Simulation summary

According to Tersoff (force field), ordered Ge0.1Si0.9 (space group I-4) has a lowest optical phonon at the zone centre (negative if imaginary) of 191.4 cm⁻¹.